Simulation summary

According to r²SCAN on r²SCAN+rVV10 geometries, a surface Ru atom (bonded to 9 Ru, and to Si of the adsorbate; level with the adsorbate-free surface's top heavy atom; one of 2 alike) beside intact adsorbed SiH2 on clean Ru(0001) (θ = 0.99 nm⁻²) (remark: partly dissociated, with a bond stretched by over 18%; at best metastable, as a reacted form is lower) has a Bader effective charge of ruthenium in the ground state of -0.24 e and a final-state Bader charge of Ru, including the core-hole charge of -0.51 e.